Compound	System	Theory	Domain wall width (2ξ, tanh profile) [Å]
the 180° domain wall on (11-20) in R3c LiNbO3	the Y wall, at -2% biaxial strain across the polar axis	r²SCAN	2.5